With RPBE//r2SCAN+rVV10, we obtain for the reaction Pt* + 2 HCl(g) + 2 NH3(g) → PtCl2(NH3)2(g) + H2(g) at the added Pt atom (originally bonded to 3 Pt) on Pt(111) + adatom (in-plane supercell area: 1.67 nm2) (remark: not checked against measurements; its electronic state is in doubt; r2SCAN+rVV10's magnetism here may be an artefact) a ΔE_rxn per atom removed (overall reaction) of -1.61 eV.

Calculations on Fe at the Ga position (Fe_Ga) in IGZO [P2/m, monoclinic] (Ga and Zn ordered in rows, charge 0, spin 5/2, about Cs symmetry, nucleus: O with 1 Fe at 1.89 Å, 2 Zn at 1.97 Å and 1 Ga at 2.17 Å, 1.89 Å from the atom with the most spin) with HSE06 yield an isotropic hyperfine interaction with the oxygen-17 nucleus of -12.5 MHz, a uniaxial hyperfine constant b of the oxygen-17 nucleus (A∥ = a + 2b) of -2.53 MHz, a ¹⁷O quadrupole coupling constant of 1.73 MHz, a η_Q of 0.19, a N↑ − N↓ in the atom's Voronoi cell of 0.173 electrons and a N_s↑ − N_s↓ in the atom's PAW sphere of 0.008 electrons.

Calculations on the gas-phase ion-pair formation e⁻ + AlCl2(Me-amd) → AlCl2⁻ + Me-amd⁺ (rearranged) + e⁻ (Me-amd: N,N'-dimethylacetamidinato) with ωB97M-V//ωB97X-D3(BJ) (remark: not checked against measurements) yield a thermochemical threshold at 0 K of 11.13 eV.

With PBEsol ΔSCF on r2SCAN+rVV10 geometries, we obtain for a C atom (in C8H10O2Ru; bonded to 2 H, C and Ru; one of 2 alike) of reacted tricarbonyl(2,3-dimethylbutadiene)ruthenium (split into C8H10O2Ru (on Mo and O) and CO (on Mo)) on Mo(110), with half a layer of O in threefold hollows (2×1) (coverage 0.89 per nm²) (remark: not checked against measurements; other products may be lower) a core-level C 1s binding-energy shift (relative to C bonded to 2 H, C and Ru in gaseous Ru(dmbd)(CO)3, after adding the adsorbate-free surface's work function) of -0.83 eV.

With rev-vdW-DF2//r2SCAN+rVV10, we obtain for AlMe2Cl adsorbed on aminated monoclinic HfO2(001), with 3.8 bridging NH2 and 3.8 bridging OH per nm² (adsorbed as the whole molecule, 0.95 per square nanometre) (remark: not checked against measurements; counts from the monomer, though the vapour can be largely dimers; the surface is metastable, as it has a lower form) an energy of adsorption, negative when adsorption is favorable of -1.75 eV.

Calculations on the reaction O-H* + HfCp2Me2 → O-Hf(C5H5)2Me* + CH4 (HfCp2Me2 = bis(cyclopentadienyl)dimethylhafnium) on O-covered TiN(111) (1 ML O in the sites the next N layer would occupy), 1/3 of the O carrying H (supercell area 0.93 nm², p_gas = 10 Pa) with transition-state theory on r2SCAN+rVV10 (remark: this method missed its lab check on sticking probabilities; a higher saddle may lie on the way) yield an Arrhenius activation energy of the reaction from the adsorbed state at 250 °C of 0.69 eV, a log₁₀ of the Arrhenius prefactor for the surface reaction starting from the adsorbed state, in s⁻¹, at 250 °C of 12.9, a log10 of the rate constant from the adsorbed state in s⁻¹ at 250 °C of 6.3 and a log10 of the reaction probability at 250 °C of -3.2.

Calculations on the Si solute–vacancy exchange jump into a neighboring Rh site of rhodium [Fm3̄m, cubic] (d = 2.69 Å, Δ(x, y, z) = (0, 0.5, 0.5) in fractional coordinates) with r2SCAN + a wind-force scattering model (remark: this method missed its lab check; its sign is often wrong in transition metals) yield an electron-wind parameter K = ρZ_wind for I ∥ jump vector, counted negative when the wind drives the atom along the electron flow of 69 μΩ cm.

With r2SCAN+rVV10//rev-vdW-DF2, we obtain for the reaction CH2CHCH2* + O* → CH2CHCH* + OH* on Co(0001) (remark: the same calculation in rev-vdW-DF2 missed its lab check) a barrier height from the separately adsorbed reactants of 1.03 eV.

With LAK ΔSCF on r2SCAN geometries, we obtain for an O atom (neighbours Zn at 1.91 Å (which has 4 O), Zn at 1.91 Å (4 O), Zn at 1.96 Å (4 O), Zn at 2.30 Å (5 O); 2.58 Å from the defect) at an O vacancy (charge +2; the missing O was bonded to 1 In and 2 Zn; nearest metals Zn at 2.2 Å, Zn at 2.3 Å, In at 2.4 Å, Zn at 3.1 Å and In at 3.1 Å) in amorphous oxide with a metal composition of In:Ga:Zn = 2:1:3 (remark: not checked against measurements; a learned potential made the glass; without the cell's charged background, about 0.2 eV higher per unit of positive charge) an E_B(O 1s) − ⟨E_B(O 1s, defect-free film)⟩ of -0.30 eV.

Calculations on an ordered monolayer of the amine C18H39N (R-NH2 → RNH2*, R = octadecyl) on unmodified copper (100) (5.26 × 10¹⁴ molecules/cm², 2 per cell) with optB88-vdW on rev-vdW-DF2 geometries (remark: not checked against measurements; not every molecule is bonded to the surface) yield a reaction energy per molecule relative to the uncoated surface and gas-phase molecules (negative = favorable) of -2.77 eV.

Calculations on a Mo atom (in Cl2MoO2; bonded to 2 O and 2 Cl, and to 2 Ru of the surface) of reacted MoO2Cl2 (split into Cl2MoO (on Al and Ru) and O (on Al and Ru)) on bare RuAl(110) (coverage 1.00 per nm²) with r2SCAN+rVV10 (remark: other products may be lower) yield a height h above the top non-H atom of the adsorbate-free slab of 2.0 angstrom.

With B2GP-PLYP-D3(BJ)//ωB97X-D3(BJ), we obtain for gaseous HfF4(OMe2) (name: (dimethyl ether)tetrafluorohafnium) (remark: not checked against measurements; the ion is at best metastable; a dipole-bound anion wouldn't show in this basis) an adiabatic EA of -0.36 eV.